Computed values

[HSE12s] Nb3S4 (P63/m): DOS near E_F (about ±0.4 eV) = 0.311 states/eV per atom